First-principles data

Sn2Ga2Ag5 in P-1
functional: r²SCAN
density of states at the Fermi level: 0.28 per eV per atom

Ga3In2Mg in C2/c
functional: r²SCAN
density of states at the Fermi level: 0.37 per eV per atom

MgRhGe in P4/nmm
functional: r²SCAN
density of states at the Fermi level: 0.40 per eV per atom

Pd3AuO6 in Cmmm
functional: r²SCAN
density of states at the Fermi level: 0.23 per eV per atom

ordered EuCd0.5Zn0.5 in P4/mmm
functional: r²SCAN
density of states at the Fermi level: 0.69 per eV per atom

Sn2PtMg in P2_1/m
functional: r²SCAN
density of states at the Fermi level: 0.29 per eV per atom

Ir3Nd2Ge5 in Ibam
functional: r²SCAN
density of states at the Fermi level: 0.35 per eV per atom

Al4Au5Ag in Immm
functional: r²SCAN
density of states at the Fermi level: 0.28 per eV per atom

Ti3C2 in C2/m
functional: r²SCAN
density of states at the Fermi level: 0.42 per eV per atom

Ti4EuCa3O12 in Pm
functional: r²SCAN
density of states at the Fermi level: 0.14 per eV per atom

Mn2Pr4As5 in P-3m1
functional: r²SCAN
density of states at the Fermi level: 0.27 per eV per atom

Zn5Ir6Ti in Cmmm
functional: r²SCAN
density of states at the Fermi level: 0.37 per eV per atom

BiInTi6 in Amm2
functional: r²SCAN
density of states at the Fermi level: 0.74 per eV per atom

AlRh3Ca2 in R-3m
functional: r²SCAN
density of states at the Fermi level: 0.42 per eV per atom

MgNiP in P4/nmm
functional: r²SCAN
density of states at the Fermi level: 0.49 per eV per atom

Al3La5Ca in P6_3/mcm
functional: r²SCAN
density of states at the Fermi level: 0.97 per eV per atom

VMnS4 in C2/m
functional: r²SCAN+rVV10
density of states at the Fermi level: 0.24 per eV per atom

Cu3La2Ca in P4/mmm
functional: r²SCAN
density of states at the Fermi level: 0.76 per eV per atom

PtRh8La3 in R-3m
functional: r²SCAN
density of states at the Fermi level: 0.85 per eV per atom

InHfCu2 in P6_3/mmc
functional: r²SCAN
density of states at the Fermi level: 0.31 per eV per atom

Pd6TaSc in P4/mmm
functional: r²SCAN
density of states at the Fermi level: 0.24 per eV per atom

Bi5Y in Cmmm
functional: r²SCAN+rVV10
density of states at the Fermi level: 0.63 per eV per atom

AgMg2N in Cmcm
functional: r²SCAN
density of states at the Fermi level: 0.20 per eV per atom

BaCaZn2Ge2 in P-3m1
functional: r²SCAN
density of states at the Fermi level: 0.16 per eV per atom

Mg24Dy5 in I-43m
functional: r²SCAN
density of states at the Fermi level: 0.61 per eV per atom

La5Ge2Se2 in Cmce
functional: r²SCAN+rVV10
density of states at the Fermi level: 0.60 per eV per atom

Mn2CoRhAs2 in Pm
functional: r²SCAN
density of states at the Fermi level: 0.46 per eV per atom

PtNi3Y2Ge4 in P-4m2
functional: r²SCAN
density of states at the Fermi level: 0.42 per eV per atom

GaAuV in C2/m
functional: r²SCAN
density of states at the Fermi level: 0.32 per eV per atom

Ca2Cu2Zn3 in C2/m
functional: r²SCAN
density of states at the Fermi level: 0.45 per eV per atom

InAu4Sb in Cm
functional: r²SCAN
density of states at the Fermi level: 0.26 per eV per atom

Zn3Sc2 in Cmcm
functional: r²SCAN
density of states at the Fermi level: 0.57 per eV per atom